r2SCAN+rVV10 gives HfTi2CrN4 [Cmmm] ([010] axis strained uniaxially by +1%) a D(E) averaged from about 0.2 eV below to about 0.2 eV above EF of 0.423 states/eV per atom, a DOS spin polarization near EF of -5.46 % and a maximum spin magnetic moment on a single atom of 2.352 μB.

LAK predicts that Sn2NiPd [P4mm] ((001) in-plane biaxial strain of +4.5%) has a D(E) averaged from about 0.2 eV below to about 0.2 eV above EF of 0.422 states/eV per atom and an average Fermi velocity of 5.491 10⁵ m/s.

DFT (LDA) gives Sn2WS6 [C2/m] (+2% uniaxial deformation along [010], cell otherwise fixed) a D(E) averaged from about 0.2 eV below to about 0.2 eV above EF of 0.475 states/eV per atom.

BEEF-vdW predicts that RuCr [Pm-3m] has a D(E) averaged from about 0.2 eV below to about 0.2 eV above EF of 1.576 states/eV per atom, an average Fermi velocity of 2.585 10⁵ m/s, a DOS spin polarization near EF of 82.54 %, a G_Hill of 53.86 GPa, a Young's modulus (Voigt–Reuss–Hill average) of 149.1 GPa and a C11 of 229.6 GPa.

DFT-r2SCAN predicts that NiLaSb2 [P4/nmm] has a D(E) averaged from about 0.2 eV below to about 0.2 eV above EF of 0.605 states/eV per atom.

DFT-PBEsol gives Al4NP2Sb [Pmm2] (keeping the Ga4NP2Sb lattice) a D(E) averaged from about 0.2 eV below to about 0.2 eV above EF of 0.202 states/eV per atom.

DFT-r2SCAN gives Al2AgBa [R-3m] (keeping the BaAgZn2 lattice) a D(E) averaged from about 0.2 eV below to about 0.2 eV above EF of 0.787 states/eV per atom and an average Fermi velocity of 3.925 10⁵ m/s.

DFT-r2SCAN gives PbZn4Te5 [R-3m] (remark: doubtful) a D(E) averaged from about 0.2 eV below to about 0.2 eV above EF of 0.243 states/eV per atom.

DFT (LDA) gives Zr4AsSe5 [C2/m] ((001) in-plane biaxial strain of +2.4%, no out-of-plane cell relaxation) a D(E) averaged from about 0.2 eV below to about 0.2 eV above EF of 0.445 states/eV per atom.

DFT-HSE06 predicts that Pt3NiTe4 [Fmmm] has a D(E) averaged from about 0.2 eV below to about 0.2 eV above EF of 0.058 states/eV per atom.

r2SCAN-L predicts that Sn4Ir3 [C2/m] has a D(E) averaged from about 0.2 eV below to about 0.2 eV above EF of 0.538 states/eV per atom.

DFT-PBEsol gives CoFeCrYC [Pmmm] ((001) in-plane biaxial strain of -4.5%) a D(E) averaged from about 0.2 eV below to about 0.2 eV above EF of 0.834 states/eV per atom, a DOS spin polarization near EF of -21.44 %, a maximum spin magnetic moment on a single atom of 1.038 μB, an E_strain of 65.15 meV atom⁻¹ and an avg. in-plane stress (+ = tension) of -21.67 GPa.

DFT-PBEsol predicts that Ti3Hf3C4 [P3m1] has a D(E) averaged from about 0.2 eV below to about 0.2 eV above EF of 0.378 states/eV per atom.

DFT-PBEsol predicts that famatinite-type Cu3AsSe4 has a D(E) averaged from about 0.2 eV below to about 0.2 eV above EF of 0.333 states/eV per atom.

r2SCAN+rVV10 gives Al2Ga3N2Sb3 [Cm] (keeping the Ga3Al2N2As3 lattice) a D(E) averaged from about 0.2 eV below to about 0.2 eV above EF of 0.086 states/eV per atom.

DFT (LDA) gives NbAg2 [P6/mmm] (+1.12% shear strain between [0001] and [1-100]) a D(E) averaged from about 0.2 eV below to about 0.2 eV above EF of 0.307 states/eV per atom, an average Fermi velocity of 5.151 10⁵ m/s, an E_strain of 0.273 meV atom⁻¹ and a shearing stress of 0.478 GPa.

v2-sregTM gives Al2In2NAs3 [P3m1] a D(E) averaged from about 0.2 eV below to about 0.2 eV above EF of 0.092 states/eV per atom.

DFT-HSE06 gives PuIr3B2 [P6/mmm] (+2.4% biaxial strain in the (0001) plane) a D(E) averaged from about 0.2 eV below to about 0.2 eV above EF of 0.248 states/eV per atom, a DOS spin polarization near EF of 31.24 %, a maximum spin magnetic moment on a single atom of 5.015 μB, an E_strain of 24.47 meV atom⁻¹ and an avg. in-plane stress (+ = tension) of 11.89 GPa.

DFT-PBEsol gives MoW5 [C2/m] ((100) in-plane biaxial strain of +3.6%) a D(E) averaged from about 0.2 eV below to about 0.2 eV above EF of 0.527 states/eV per atom, an E_strain of 68.79 meV atom⁻¹ and an avg. in-plane stress (+ = tension) of 18.79 GPa.

DFT (LDA) gives Nb4P5 [I4/m] a D(E) averaged from about 0.2 eV below to about 0.2 eV above EF of 0.573 states/eV per atom.

vdW-DF3-opt1 gives Au2PbGa2 [P63/mmc] (remark: doubtful) a D(E) averaged from about 0.2 eV below to about 0.2 eV above EF of 0.373 states/eV per atom.

DFT-r2SCAN predicts that AlNb2TiC3 [R3m] has a D(E) averaged from about 0.2 eV below to about 0.2 eV above EF of 0.628 states/eV per atom.

mBEEF gives PtMoTiSi3 [Amm2] ([001] axis strained uniaxially by +2.4%) a D(E) averaged from about 0.2 eV below to about 0.2 eV above EF of 0.531 states/eV per atom.

DFT-HSE06 gives Ir6CrTi [P4/mmm] a D(E) averaged from about 0.2 eV below to about 0.2 eV above EF of 0.551 states/eV per atom, a DOS spin polarization near EF of 22.06 % and a maximum spin magnetic moment on a single atom of 2.640 μB.

OFR2 gives SnU [R-3m] a D(E) averaged from about 0.2 eV below to about 0.2 eV above EF of 1.689 states/eV per atom, an average Fermi velocity of 2.749 10⁵ m/s, a DOS spin polarization near EF of 61.66 %, a maximum spin magnetic moment on a single atom of 1.997 μB and a relative total energy (P4/mmm phase taken as zero) of -11.73 meV atom⁻¹.

r2SCAN-L predicts that CoNb7 [Im-3m] has a D(E) averaged from about 0.2 eV below to about 0.2 eV above EF of 1.039 states/eV per atom, a DOS spin polarization near EF of 5.09 % and a maximum spin magnetic moment on a single atom of 1.138 μB.

DFT (LDA) predicts that BrI [P63/mmc] has a D(E) averaged from about 0.2 eV below to about 0.2 eV above EF of 0.916 states/eV per atom and an average Fermi velocity of 1.907 10⁵ m/s.

DFT-HSE06 gives RuCoZr2Si2 [C2/m] a D(E) averaged from about 0.2 eV below to about 0.2 eV above EF of 0.324 states/eV per atom, a G_Hill of 117.0 GPa, a Young's modulus (Voigt–Reuss–Hill average) of 292.8 GPa, a Poisson's ratio (Hill) of 0.251, a polycrystalline longitudinal sound velocity of 6.970 km/s and a S-wave velocity of the polycrystalline material of 4.019 km/s.

DFT (LDA) gives ZnNi2Y [Pmma] (under +2.4% shear between [100] and [001]) a D(E) averaged from about 0.2 eV below to about 0.2 eV above EF of 0.705 states/eV per atom.

DFT-PBEsol predicts that Pd3Al [Cmmm] has a D(E) averaged from about 0.2 eV below to about 0.2 eV above EF of 0.533 states/eV per atom.

DFT-HSE06 predicts that D019 Co3W ((0001) in-plane biaxial strain of +2.4%, no out-of-plane cell relaxation) has a D(E) averaged from about 0.2 eV below to about 0.2 eV above EF of 0.556 states/eV per atom, a DOS spin polarization near EF of -28.04 % and a maximum spin magnetic moment on a single atom of 1.575 μB.

MS-PBEl gives LuGe [Cmcm] a D(E) averaged from about 0.2 eV below to about 0.2 eV above EF of 0.424 states/eV per atom and an average Fermi velocity of 5.462 10⁵ m/s.